Task: estimate the HSE06 result for CuAuPt4Co2 [P4mm] (-3% (110) biaxial strain).
Answer: electronic density of states near the Fermi level (within about 0.2 eV) 0.321 states/eV per atom, spin polarization near the Fermi level -20.75 % and maximum atom-resolved spin moment 2.391 μB

Task: estimate the r2SCAN result for BiRhSe [P2_13].
Answer: median photon energy of the optical transitions 2.030 eV

Q: What does r2SCAN give for IrAg2BaF8 [P2/m] (+1.5% (100) biaxial strain)?
A: The unit-cell parameter a is 4.352 Å, the b is 7.805 Å, the unit cell dimension c is 5.569 Å, the ρ is 6.183 g cm⁻³, the mean NN distance is 2.164 Å and the min. F–1NN distance is 1.946 Å.

Task: estimate the HSE06 result for Zn2Au2LaCd [P-3m1].
Answer: atomic volume 21 A^3/atom

Q: What does SevenNet-0 (machine-learned potential) give for Ga4CoSc5 [P4/mmm]?
A: The polycrystalline shear modulus in the Voigt-Reuss-Hill approximation is 15.10 GPa, the VRH-averaged elastic modulus E is 42.47 GPa, the elastic stiffness constant C11 is 93.77 GPa, the elastic stiffness constant C12 is 73.24 GPa, the elastic stiffness constant C13 is 70.46 GPa and the elastic stiffness constant C33 is 76.03 GPa.

Task: estimate the rev-vdW-DF2 result for Ga2ZnS4 [P-3m1].
Answer: atomic volume 21 A^3/atom

Q: What does HISS give for WMoTa2Si2C6 [Cm]?
A: The computed band gap is 0.0 eV.

Task: estimate the PBEsol result for Sn5Pb4Si3 [P3m1] (at 2 GPa).
Answer: electronic density of states near the Fermi level (within about 0.4 eV) 0.240 states/eV per atom

Q: What does PET-OMat-S (machine-learned potential) give for Cr2MnGeS6 [R3] (R3-ordered, unlike-pair fraction 25%)?
A: The atomic volume is 18 A^3/atom.

Task: estimate the r2SCAN+D3(BJ) result for SnHfS3Se [Pm].
Answer: ΔEf -1.1 eV per atom

Task: estimate the HSE06+BSE result for C4H5N3O2 [P1] (+2% uniaxial deformation along [010]).
Answer: binding energy of the lowest zero-momentum exciton 2.759 eV and lowest optically allowed excitonic transition energy 2.266 eV

Q: What does optPBE-vdW give for MoSe2 [C2/m] (at 0.5 GPa)?
A: The atomic volume is 22 A^3/atom.

Task: estimate the PBEsol result for Sr3Al3Ge2TaO14 [P321].
Answer: atomic volume 13 A^3/atom

Task: estimate the DSH result for SeO2 [Pmc2_1].
Answer: computed minimum direct band gap 6.791 eV and median photon energy of the optical transitions 10.12 eV

Task: estimate the HSE03+SOC result for Rb2TeSeS4 [P1] (-2.4% uniaxial deformation along [001]).
Answer: computed band gap 1.8 eV

Task: estimate the PET-OMat-S (machine-learned potential) result for FeTa7 [I4/mmm].
Answer: elastic stiffness constant C44 45.18 GPa, Voigt-Reuss-Hill Poisson ratio ν_VRH 0.386, longitudinal acoustic velocity (polycrystalline average) 4.023 km s⁻¹, polycrystalline transverse sound velocity 1.736 km s⁻¹ and θD from elastic constants 225.9 K